Calculated properties

crystal; system; theory; remark; result
amorphous indium gallium zinc oxide with an atomic ratio of In:Ga:Zn = 2:1:3; O atom (bonded to 1 In, 1 Ga and 2 Zn at 1.86 to 2.24 Å), defect-free, quenched sample 2; HSE06 on r2SCAN geometries; "such values missed their lab check; a learned potential made the glass"; NQCC C_Q for ¹⁷O -2.55 MHz
indium-doped Si3Ge (P-4m2) containing 2.5×10²⁰ cm⁻³ of substitutional In_Ge (2.08% of that sublattice); ordered alloy, periodic array of neutral dopants, at the undoped r2SCAN lattice, site symmetry -42m; r2SCAN; not checked against measurements; "mean nearest-neighbour distance of indium 2.522 Å; In displacement from the substitutional site 0.00 Å; ⟨d_NN⟩ of the replaced atom in the pure host 2.396 Å"